## a single Ti adatom on Ag(111) under 1.5% of biaxial compression
transition-state theory on PBEsol with r2SCAN+rVV10's prefactor results
remark: not checked against measurements; only a scale, as the barrier is under 3 kT
hopping rate per path in the easiest direction at 25 °C: 7.3e+11 s⁻¹
hopping rate per path in the easiest direction at 100 °C: 8.6e+11 s⁻¹
hopping rate per path in the easiest direction at 250 °C: 1e+12 s⁻¹
hopping rate per path in the easiest direction at 400 °C: 1.2e+12 s⁻¹

## single silver atom on the (111) face of rhodium
transition-state theory on r2SCAN+rVV10 with PBEsol's prefactor results
remark: this method missed its lab check on barriers; the slab's magnetism may be an artefact
hopping rate per path in the easiest direction at 25 °C: 4.5e+10 s⁻¹

## a single B adatom on W(211)
transition-state theory on r2SCAN+rVV10 with PBEsol's prefactor results
remark: this method missed its lab check on barriers; the program warned about an electronic state; the slab's magnetism may be an artefact
hopping rate per path in the easiest direction at 25 °C: 0.00017 s⁻¹
hopping rate per path in the easiest direction at 100 °C: 0.42 s⁻¹
hopping rate per path in the easiest direction at 250 °C: 3100 s⁻¹
hopping rate per path in the easiest direction at 400 °C: 430000 s⁻¹

## single W adatom on Pt(111) covered by one pseudomorphic Ru layer
transition-state theory on PBEsol results
remark: not checked against measurements; the adatom is metastable, as it's lower once it enters or rearranges the surface; the added element's arrangement is assumed; the prefactor is assumed, and may be tenfold off
hopping rate per path in the easiest direction at 25 °C: 58000 s⁻¹
hopping rate per path in the easiest direction at 100 °C: 3e+06 s⁻¹
hopping rate per path in the easiest direction at 250 °C: 2.9e+08 s⁻¹
hopping rate per path in the easiest direction at 400 °C: 3.9e+09 s⁻¹